Computed values

layer of Cl adatoms on the Mo/N-terminated β-Mo2N(001) surface, 1.08 nm² cell; optB88-vdW//rev-vdW-DF2 (remark: not checked against measurements; a forced packing, past saturation); E_f per adsorbate at 12.0 nm⁻² (average, referenced to Cl2(g)) -1.85 eV